In the lab, unstrained Si3N4 (amorphous) shows an electronic permittivity of 4.2. GGA-PBE predicts that willemite-II Si3N4 [I-43d] (+3% biaxial strain in the (111) plane, other dimensions held) has a lowest zone-centre optic mode frequency (negative when imaginary) of 276.0 cm^-1 and an average high-frequency dielectric constant of 4.857. GGA-PBE predicts that Cu2O [Pn-3m] (+3% uniaxial strain along [111]) has a lowest zone-centre optic mode frequency (negative when imaginary) of 62.06 cm^-1. PET-MAD-S 1.6 (machine-learned potential) gives Ba3Zr3Sn2C2 [P-4m2] a lowest zone-centre optic mode frequency (negative when imaginary) of -351.3 cm^-1. rigid-ion Morse (force field) gives TiSn3O8 [Immm] (-4.5% uniaxial strain along [100], other dimensions held) a lowest zone-centre optic mode frequency (negative when imaginary) of 135.5 cm^-1. PW91 gives InCu3O2 [R-3m] a lowest zone-centre optic mode frequency (negative when imaginary) of 75.22 cm^-1. MACE-MPA-0 (machine-learned potential) gives In2Ga2SeTe3 [Fmm2] a lowest zone-centre optic mode frequency (negative when imaginary) of -33.57 cm^-1. PET-MAD-S 1.6 (machine-learned potential) gives WAlN2 [P3m1] a lowest zone-centre optic mode frequency (negative when imaginary) of 126.8 cm^-1. MACE-MPA-0 (machine-learned potential) predicts that HfTiSiGeO8 [I-4m2] has a lowest zone-centre optic mode frequency (negative when imaginary) of 70.16 cm^-1. GGA-PBE predicts that PtAgCu2 [P4/mmm] has a lowest zone-centre optic mode frequency (negative when imaginary) of 31.16 cm^-1. SevenNet-l3i5+D3(BJ) (machine-learned potential) predicts that K4SbTaO6 [P3] (-1.5% uniaxial strain along [0001]) has a lowest zone-centre optic mode frequency (negative when imaginary) of 69.15 cm^-1. GGA-PBE predicts that La3AlGe [Pm-3m] has a lowest zone-centre optic mode frequency (negative when imaginary) of -60.31 cm^-1. MACE-MPA-0 (machine-learned potential) gives TaW5N6 [P3m1] a lowest zone-centre optic mode frequency (negative when imaginary) of 32.19 cm^-1. GGA-PBEsol gives MoRu [P-6m2] (-3.6% biaxial strain in the (0001) plane) a lowest zone-centre optic mode frequency (negative when imaginary) of 147.4 cm^-1. PET-OMAD-S (machine-learned potential) gives Sc7AlN8 [Cmmm] a lowest zone-centre optic mode frequency (negative when imaginary) of 156.8 cm^-1. r²SCAN predicts that ordered Si0.5Ge0.5 [Pmna] (-3% biaxial strain in the (001) plane, other dimensions held) has a lowest zone-centre optic mode frequency (negative when imaginary) of 76.87 cm^-1. PBEsol+D3 gives PbSi2C3 [P3m1] (at 6 GPa) a lowest zone-centre optic mode frequency (negative when imaginary) of 103.3 cm^-1. PET-OMat-S (machine-learned potential) gives Ag2Se [I4/mmm] a lowest zone-centre optic mode frequency (negative when imaginary) of 37.07 cm^-1. GGA-PBEsol gives BeZn3Te4 [P3m1] a lowest zone-centre optic mode frequency (negative when imaginary) of 33.76 cm^-1. MACE-MPA-0 (machine-learned potential) predicts that ordered Hf1.5Ti0.5N [Amm2] has a lowest zone-centre optic mode frequency (negative when imaginary) of 39.47 cm^-1. rigid-ion Morse (force field) predicts that ordered Sn0.25Si0.75O2 [R3m] has a lowest zone-centre optic mode frequency (negative when imaginary) of -171.2 cm^-1. GFN1-xTB (tight binding) predicts that hexagonal-diamond Ge [P63/mmc] has a lowest zone-centre optic mode frequency (negative when imaginary) of 49.39 cm^-1. PET-MAD-S 1.6+D3(BJ) (machine-learned potential) predicts that γ-InSe [R3m] has a lowest zone-centre optic mode frequency (negative when imaginary) of 36.45 cm^-1. GGA-PBE gives Cs2Rb2Cl3Br [P4mm] a lowest zone-centre optic mode frequency (negative when imaginary) of 28.25 cm^-1 and an average high-frequency dielectric constant of 2.721. r²SCAN predicts that Sr2Ca2Sb2O [Imm2] has a lowest zone-centre optic mode frequency (negative when imaginary) of 65.39 cm^-1.